Calculations on ZrPb₂ (Fddd, #70) with SevenNet-l3i5 (machine-learned potential) yield a compression modulus of 66 GPa.

With PBEsol, we obtain for ScGaAlN₃ (P3m1, #156) (+5.4% shear strain between [0001] and [11-20]) (remark: without LO-TO splitting) a highest phonon wavenumber at q = 0 (without LO–TO splitting) of 709 1/cm.